Calculated properties

[MACE-MPA-0 (machine-learned potential)] Zn3MgO (space group Pm-3m) (remark: without LO-TO splitting): top optical phonon = 578 cm⁻¹
[vdW-DF2] Pt3C (space group P6322): density of states within about 0.2 eV of the Fermi level = 0.607 states/eV per atom
[DFT-r2SCAN] BaSc2Se4O12 (space group P-1): volume = 15.9 Å³ per atom
[SCAN] CrMo2O8 (space group P-3m1): net moment = 0.18 μB per atom
[DFT-r2SCAN] HfRh2Cu (space group P4/mmm): energy of formation = -0.71 eV per atom
[PET-OMat-S+D3(BJ) (machine-learned potential)] C10F8 (space group P21/c), +2.4% uniaxial strain along [010], other dimensions held: energy relative to the unstrained cell = 0.217 meV/atom, uniaxial stress, positive in tension = 0.212 GPa
[SevenNet-0 (machine-learned potential)] SrCaAu2F8 (space group I422) (remark: without LO-TO splitting): top optical phonon = 398 cm⁻¹
[PET-OMat-S (machine-learned potential)] NaMnPO5 (space group P-1), +4.5% shear strain between [001] and [010]: energy relative to the unstrained cell = 2.138 meV/atom, shear stress = 1.383 GPa